First-principles data

CsInBr3 (P-1), (110) face, thickness t = 8.4 Å by DFT-PBEsol -> WF 4.59 eV
AuAg2In (I4/mmm) by DFT (r2SCAN) -> DOS within ~0.2 eV of EF 0.292 states/eV per atom, ⟨vF⟩ 11.86 10⁵ m/s
HgGaTeI, Zn substituting for Ga (Zn_{Ga}) in a sheet, 1 out of 9 by DFT (r2SCAN) (remark: doubtful) -> VBM depth below vacuum 5.42 eV
Ga2SeS (R3m), freestanding sheet, 2-layer by DFT (LDA) (remark: doubtful) -> VBM depth below vacuum 5.61 eV
MnNi3Ga, film with its surfaces parallel to the (110) planes, thickness ≈ 8 Å, indices referred to the ordered cell, Au substituted for the outermost Ni by DFT-PBEsol -> theoretical VBM–CBM gap 0.00 eV
AgIn5 (Cmmm), (010) face, thickness t = 13.1 Å by hybrid DFT (HSE06) (remark: doubtful: it includes the strain energy of another functional's geometry) -> surface energy σ 0.36 J m-2
petedunnite (CaZnSi2O6), Sb substituting for Si (Sb_{Si}), 1 out of 8 by vdW-DF -> total magnetic moment per cell 1 μ_B, largest local spin magnetic moment μ_spin 0.314 μ_B
La2NiAl4Ge2 (I4/mmm), (100) surface, 6.3 Å film by DFT (r2SCAN) -> WF 3.61 eV